DD-PBE0 on HSE06 geometries predicts that Co on Hf's site in monoclinic HfO2 [P21/c] (charge -1, spin 2, about C1 symmetry, nucleus: Co with 5 O at 1.92 to 2.26 Å, part of the defect and with the most spin) (remark: transition-metal guests' couplings missed their lab check; the orbital term is left out, and may be large) has an isotropic ⁵⁹Co hyperfine coupling a of -166 MHz and an axial ⁵⁹Co hyperfine coupling b (A∥ = a + 2b) of 41.8 MHz.
DD-PBE0 on HSE06 geometries predicts that Co replacing Si (Co_Si) in 4H-silicon carbide (4H polytype, charge -2, spin 3/2, on the hexagonal site of Si, about C3v symmetry, nucleus: Co with 4 C at 2.02 to 2.03 Å, part of the defect and with the most spin) (remark: transition-metal guests' couplings missed their lab check; the orbital term is left out, and may be large) has an isotropic ⁵⁹Co hyperfine coupling a of -77.1 MHz and an axial ⁵⁹Co hyperfine coupling b (A∥ = a + 2b) of -1.55 MHz.
PBEsol on HSE06 geometries predicts that the complex formed by a C substitutional and Co in an interstitial position (C_Si–Co_i) in silicon (charge 0, spin 1/2, about C2v symmetry, nucleus: Co with 9 Si at 2.34 to 2.66 Å, part of the defect and with the most spin) (remark: transition-metal guests' couplings missed their lab check; the orbital term is left out, and may be large) has an isotropic ⁵⁹Co hyperfine coupling a of -113 MHz and an axial ⁵⁹Co hyperfine coupling b (A∥ = a + 2b) of -102 MHz.
PBEsol on HSE06 geometries predicts that Co replacing Zn (Co_Zn) in zinc oxide (charge +1, spin 2, about Cs symmetry, nucleus: Co with 4 O at 1.86 to 1.89 Å, part of the defect and with the most spin) (remark: transition-metal guests' couplings missed their lab check; not a gapped ground state in this method; the orbital term is left out, and may be large) has an isotropic ⁵⁹Co hyperfine coupling a of -113 MHz and an axial ⁵⁹Co hyperfine coupling b (A∥ = a + 2b) of 9.52 MHz.
PBEsol on HSE06 geometries predicts that Co replacing In (Co_In) in bixbyite indium oxide (charge 0, spin 2, on the In site with 6 O at a mean 2.18 Å, about S6 symmetry, nucleus: Co with 6 O at 2.06 to 2.08 Å, part of the defect and with the most spin) (remark: transition-metal guests' couplings missed their lab check; the orbital term is left out, and may be large) has an isotropic ⁵⁹Co hyperfine coupling a of -130 MHz and an axial ⁵⁹Co hyperfine coupling b (A∥ = a + 2b) of -38.5 MHz.
PBEsol on HSE06 geometries predicts that Co replacing Ga (Co_Ga) in gallium nitride (charge 0, spin 2, about Cs symmetry, nucleus: Co with 4 N at 1.94 to 1.96 Å, part of the defect and with the most spin) (remark: transition-metal guests' couplings missed their lab check; not a gapped ground state in this method; the orbital term is left out, and may be large) has an isotropic ⁵⁹Co hyperfine coupling a of -92.3 MHz and an axial ⁵⁹Co hyperfine coupling b (A∥ = a + 2b) of 5.89 MHz.